{"compound": "GeSe (germanium selenide)", "system": "2D sheet, +1.5% in-plane biaxial strain", "method": "DFT (LDA)", "electron affinity (EA) [eV]": 3.70}
{"compound": "CrOBr", "system": "sheet", "method": "hybrid DFT (HSE06)", "electron affinity (EA) [eV]": 3.94}